First-principles data

Formula & Case & Theory & Remark & Result \\
\hline
amorphous HfO2 surface with an OH density of 6.7 nm⁻² & reaction Hf(NEtMe)4 → HfC12H32N4(H)* (in which the surface's O-H bond parts, with what it took from the surface in brackets; Hf(NEtMe)4 = tetrakis(ethylmethylamido)hafnium), slab cell with a surface area of 1.19 nm² & r2SCAN+rVV10 & not checked against measurements; one patch of a glass that a learned potential made & reaction energy to the adsorbed products, relative to the separated reactants -2.88 eV \\
(101) surface of α-cristobalite SiO2 with 4.9 single Si-OH groups per nm² & reaction O-H* + Ru(tmm)(CO)3 → O-Ru(CO)3(tmm·H)* (Ru(tmm)(CO)3 = tricarbonyl(trimethylenemethane)ruthenium) at a full inhibitor layer of (dimethylamino)trimethylsilane (bound by SiMe3(NMe2) + H* → SiC3H9* + C2H7N; 2.5 per nm²), less one molecule per cell,, 1.63 nm² surface unit cell, gas-phase pressure of 10 Pa & transition-state theory on ωB97M-V//r2SCAN+rVV10 & not checked against measurements; with estimated vibrations & kB T² d ln k/dT for the reaction from the adsorbed state at 250 °C 1.36 eV; base-10 logarithm of the unimolecular rate constant from the adsorbed state in s⁻¹ at 250 °C -1.0; log10 of the reverse rate constant in s⁻¹ at 250 °C -0.5; log10 of the forward rate per site in s⁻¹ at 250 °C, ignoring the reverse reaction -7.8 \\
clean W(110) surface & reaction Mo(C6H6)2 → C12H11Mo* + H* (by C-H scission) at a full inhibitor layer of aniline (bound by aniline → C6H6N* + ½ H2; 2.7 per nm²), 1.48 nm² surface unit cell, gas-phase pressure of 10 Pa & transition-state theory on optB88-vdW//r2SCAN+rVV10 & not checked against measurements; the inhibitors move aside, over an unknown barrier; with estimated vibrations & kB T² d ln k/dT for the reaction from the adsorbed state at 250 °C 1.16 eV; base-10 logarithm of the unimolecular rate constant from the adsorbed state in s⁻¹ at 250 °C 0.8; log10 of the reverse rate constant in s⁻¹ at 250 °C 5.0 \\
β-Si3N4(0001) with 6.0 OH and 6.0 NH per nm², carrying the product of O-H* + Mo(PhEt)2 → O-Mo(PhEt)(PhEt·H)* & reaction Mo(PhEt)(PhEt·H)* + H2 → MoH(PhEt)* + PhEt·H2, slab cell with a surface area of 1.50 nm² & HSE06-D3(BJ)//r2SCAN+rVV10 & not checked against measurements; a higher saddle may lie on the way; a lower path may exist; the reference surface relaxed to a lower form; the slab has a lower form; the surface rearranged as it relaxed & ΔE‡ (from the adsorbed state) 1.07 eV; ETS relative to the separated reactants 0.98 eV \\
bare TiN(100) & (ethylcyclopentadienyl)(pyrrolyl)ruthenium adsorbed on a full inhibitor layer of acetylacetone (enol) (bound by Hacac → C5H7O2* + ½ H2; 3.4 per nm²), less one molecule per cell,, 1.78 nm² cell & transition-state theory on optB88-vdW//r2SCAN+rVV10 & not checked against measurements; with estimated vibrations & Arrhenius parameter Ea of molecular desorption at 250 °C 0.72 eV; common logarithm of k_des in s⁻¹ for the molecularly adsorbed species leaving intact at 150 °C 9.3; common logarithm of k_des in s⁻¹ for the molecularly adsorbed species leaving intact at 250 °C 11.0; common logarithm of k_des in s⁻¹ for the molecularly adsorbed species leaving intact at 350 °C 12.1 \\
bare Cu(111) & reaction Rh(acac)3 → Rh(acac)2* + acac* (Rh(acac)3 = tris(acetylacetonato)rhodium), 1.48 nm² cell, gas at 10 Pa & transition-state theory on optB88-vdW//r2SCAN+rVV10 & r2SCAN+rVV10 missed its lab check on sticking probabilities; a lower, reacted state exists; with estimated vibrations & base-10 logarithm of the unimolecular rate constant from the adsorbed state in s⁻¹ at 250 °C 3.2 \\
clean Co(0001) surface & reaction C2H5O* + H2O → EtOH + OH* at a full inhibitor layer of ethanol (bound by EtOH → C2H5O* + ½ H2; 5.4 per nm²), 1.47 nm² surface unit cell, gas-phase pressure of 10 Pa & transition-state theory on r2SCAN+rVV10 & this method missed its lab check on layers' densities and losses; includes a rearrangement of the surface; the loss may only thin the layer; the top comes before the co-reactant splits & base-10 logarithm of the per-site net rate in s⁻¹ at 150 °C, assuming no competing reactions -2.3; base-10 logarithm of the per-site net rate in s⁻¹ at 250 °C, assuming no competing reactions -1.8; base-10 logarithm of the per-site net rate in s⁻¹ at 350 °C, assuming no competing reactions -1.4; base-10 logarithm of the per-site net rate in s⁻¹ at 450 °C, assuming no competing reactions -1.1 \\
amorphous WO3 with an OH density of 4.1 nm⁻², as a model of native W oxide & reaction O-H* + HfCl4 → O-HfCl3* + HCl at a full inhibitor layer of trimethoxy(propyl)silane (bound by Si(nPr)(OMe)3 + H* → SiC5H13O2* + CH4O; 2.0 per nm²), less one molecule per cell,, 1.46 nm² surface unit cell, gas-phase pressure of 10 Pa & transition-state theory on HSE06-D3(BJ)//r2SCAN+rVV10 & not checked against measurements; an unconfirmed saddle; one patch of a glass that a learned potential made; other bonds change too; with estimated vibrations & log10 of the reverse rate constant in s⁻¹ at 250 °C 7.6 \\
hydroxylated monoclinic ZrO2(-111) (4.5 bridging OH per nm²) bearing the product of O-H* + MoOF4 → O-MoOF3* + HF & reaction MoOF3* + H2 → MoHOF2* + HF, 1.33 nm² surface unit cell, gas-phase pressure of 10 Pa & transition-state theory on HSE06-D3(BJ)//r2SCAN+rVV10 & not checked against measurements; includes a rearrangement of the surface; the saddle may be that of another motion & kB T² d ln k/dT for the reaction from the adsorbed state at 250 °C 1.18 eV; base-10 logarithm of the unimolecular rate constant from the adsorbed state in s⁻¹ at 250 °C 0.9 \\
bare Ru(0001) & reaction Co(CO)3(NO) → Co(CO)3* + NO*, 1.01 nm² cell, gas at 10 Pa & transition-state theory on optB88-vdW//r2SCAN+rVV10 & r2SCAN+rVV10 missed its lab check on sticking probabilities; the saddle may be that of another motion & base-10 logarithm of the unimolecular rate constant from the adsorbed state in s⁻¹ at 250 °C 8.8 \\
amorphous Al2O3 surface with an OH density of 7.2 nm⁻² & reaction O-H* + SiH2Cl2 → O-SiH2Cl* + HCl, 1.11 nm² surface unit cell, gas-phase pressure of 10 Pa & transition-state theory on optB88-vdW//r2SCAN+rVV10 & r2SCAN+rVV10 missed its lab check on sticking probabilities; a lower path may exist; an adduct forms first, over the path's highest saddle; one patch of a glass that a learned potential made; other bonds change too; the saddle covers only part of the step; the slab has a lower form & log10 of the reaction probability per impingement at T = 250 °C -1.2 \\
OH-covered wurtzite CoO(0001) (5.7 bridging OH/nm²) as a model for the native oxide on Co & tricarbonyl(trimethylenemethane)ruthenium adsorbed on a full inhibitor layer of (dimethylamino)trimethylsilane (bound by SiMe3(NMe2) + H* → SiC3H9* + C2H7N; 2.8 per nm²), slab cell with a surface area of 1.40 nm² & optB88-vdW//r2SCAN+rVV10 & not checked against measurements; this method nearly closes the oxide's gap & adsorption energy for molecular (undissociated) adsorption, negative if favourable -0.50 eV \\